[r2SCAN+rVV10 shifted to the HSE06 gap] CsIn2PuCl6 in P1: refractive index at long wavelengths = 1.81, electronic permittivity = 3.29, refractive index at 589 nm = 1.85, birefringence at long wavelengths = 0.042, birefringence at 589 nm = 0.046, Abbe number = 30
[r2SCAN shifted to the HSE06 gap + SOC] Rb4CaU3O12 in Im-3m: refractive index at long wavelengths = 1.98, electronic permittivity = 3.91, refractive index at 589 nm = 2.03, Abbe number = 22, onset of direct absorption at 1 per μm = 3.54 eV, computed onset above band gap = 0.19 eV
[r2SCAN+rVV10 shifted to the HSE06 gap] Rb3AcO3 in Imma: refractive index at long wavelengths = 1.80, electronic permittivity = 3.23, refractive index at 589 nm = 1.86, birefringence at long wavelengths = 0.069, birefringence at 589 nm = 0.082, onset of direct absorption at 1 per μm = 3.17 eV
[r2SCAN shifted to the HSE06 gap + SOC] Rb2LiIrH6 in P-3m1: refractive index at long wavelengths = 1.75, electronic permittivity = 3.06, refractive index at 589 nm = 1.79, birefringence at long wavelengths = 0.033, birefringence at 589 nm = 0.038, Abbe number = 30
[r2SCAN shifted to the HSE06 gap] Ca2VO3(AsO4) in Cm: refractive index at long wavelengths = 1.80, electronic permittivity = 3.23, refractive index at 589 nm = 1.83, birefringence at long wavelengths = 0.057, birefringence at 589 nm = 0.060, Abbe number = 33
[r2SCAN+U shifted to the HSE06 gap] NaMg2VF8 in Cmmm: refractive index at long wavelengths = 1.42, electronic permittivity = 2.03, refractive index at 589 nm = 1.43, birefringence at long wavelengths = 0.041, birefringence at 589 nm = 0.043, Abbe number = 82
[r2SCAN shifted to the HSE06 gap] LiSrC3O3N3 in C2/c: refractive index at long wavelengths = 1.79, electronic permittivity = 3.20, refractive index at 589 nm = 1.82, birefringence at long wavelengths = 0.348, birefringence at 589 nm = 0.376, Abbe number = 37
[r2SCAN shifted to the HSE06 gap] Mg3SeS2 in Immm: refractive index at long wavelengths = 2.30, electronic permittivity = 5.27, refractive index at 589 nm = 2.38, birefringence at long wavelengths = 0.001, birefringence at 589 nm = 0.002, Abbe number = 22
[r2SCAN shifted to the HSE06 gap + SOC] PtTe2F in C2/m: refractive index at long wavelengths = 4.19, electronic permittivity = 17.5, refractive index at 589 nm = 4.21, birefringence at long wavelengths = 1.524, birefringence at 589 nm = 1.097, onset of direct absorption at 1 per μm = 0.55 eV
[r2SCAN shifted to the HSE06 gap] Na2TmWO4(PO4) in Ibca: refractive index at long wavelengths = 1.71, electronic permittivity = 2.91, refractive index at 589 nm = 1.73, birefringence at long wavelengths = 0.039, birefringence at 589 nm = 0.041, Abbe number = 49
[r2SCAN+rVV10 shifted to the HSE06 gap] BaPtCl6 in R-3m: refractive index at long wavelengths = 2.12, electronic permittivity = 4.52, refractive index at 589 nm = 2.25, birefringence at long wavelengths = 0.120, birefringence at 589 nm = 0.146, onset of direct absorption at 1 per μm = 2.94 eV
[r2SCAN+U shifted to the HSE06 gap] Zn2FeRh3O8 in R-3m: refractive index at long wavelengths = 2.40, electronic permittivity = 5.74, refractive index at 589 nm = 2.54, birefringence at long wavelengths = 0.024, birefringence at 589 nm = 0.006, Abbe number = 11
[r2SCAN shifted to the HSE06 gap] Ba3SnTa2O9 in P-3m1: refractive index at long wavelengths = 2.19, electronic permittivity = 4.79, refractive index at 589 nm = 2.29, birefringence at long wavelengths = 0.052, birefringence at 589 nm = 0.081, onset of direct absorption at 1 per μm = 2.93 eV
[r2SCAN shifted to the HSE06 gap] SrZr(BO3)2 in R-3: refractive index at long wavelengths = 1.75, electronic permittivity = 3.08, refractive index at 589 nm = 1.78, birefringence at long wavelengths = 0.075, birefringence at 589 nm = 0.079, Abbe number = 52
[r2SCAN+rVV10 shifted to the HSE06 gap] CsNaSeCl6 in P312: refractive index at long wavelengths = 1.90, electronic permittivity = 3.61, refractive index at 589 nm = 2.00, birefringence at long wavelengths = 0.007, birefringence at 589 nm = 0.005, Abbe number = 11
[r2SCAN+U+rVV10 shifted to the HSE06 gap] FeIrBr6 in P-31c: refractive index at long wavelengths = 2.42, electronic permittivity = 5.84, refractive index at 589 nm = 2.81, birefringence at long wavelengths = 0.146, birefringence at 589 nm = 0.476, onset of direct absorption at 1 per μm = 1.92 eV
[r2SCAN shifted to the HSE06 gap] LiTaOsSn in F-43m: refractive index at long wavelengths = 4.23, electronic permittivity = 17.9, refractive index at 589 nm = 6.47, onset of direct absorption at 1 per μm = 2.12 eV, computed onset above band gap = 0.90 eV, onset of direct absorption at 10 per μm = 2.14 eV
[r2SCAN shifted to the HSE06 gap] Ba2AgPuO6 in C2/m: refractive index at long wavelengths = 2.42, electronic permittivity = 5.87, refractive index at 589 nm = 2.73, birefringence at long wavelengths = 0.029, birefringence at 589 nm = 0.017, onset of direct absorption at 1 per μm = 2.36 eV
[r2SCAN+rVV10 shifted to the HSE06 gap] C6H8N12Zn in P-1: refractive index at long wavelengths = 1.76, electronic permittivity = 3.10, refractive index at 589 nm = 1.79, birefringence at long wavelengths = 0.329, birefringence at 589 nm = 0.360, Abbe number = 32
[r2SCAN shifted to the HSE06 gap] LaHfTa3O11 in C2: refractive index at long wavelengths = 2.07, electronic permittivity = 4.30, refractive index at 589 nm = 2.12, birefringence at long wavelengths = 0.012, birefringence at 589 nm = 0.014, Abbe number = 33
[r2SCAN shifted to the HSE06 gap] Cs3Ac3PuO8 in R-3m: refractive index at long wavelengths = 1.80, electronic permittivity = 3.26, refractive index at 589 nm = 1.83, birefringence at long wavelengths = 0.085, birefringence at 589 nm = 0.094, Abbe number = 39
[r2SCAN shifted to the HSE06 gap] NH4NaLi2(SO4)2 in C2: refractive index at long wavelengths = 1.51, electronic permittivity = 2.29, refractive index at 589 nm = 1.52, birefringence at long wavelengths = 0.005, birefringence at 589 nm = 0.005, Abbe number = 86
[r2SCAN+U shifted to the HSE06 gap] RbPb2MoF8 in P2/m: refractive index at long wavelengths = 1.73, electronic permittivity = 3.00, refractive index at 589 nm = 1.77, birefringence at long wavelengths = 0.043, birefringence at 589 nm = 0.045, Abbe number = 29
[r2SCAN+rVV10 shifted to the HSE06 gap] C10H8AgCuN5O8 in P-1: refractive index at long wavelengths = 1.79, electronic permittivity = 3.20, refractive index at 589 nm = 1.83, birefringence at long wavelengths = 0.285, birefringence at 589 nm = 0.316, Abbe number = 22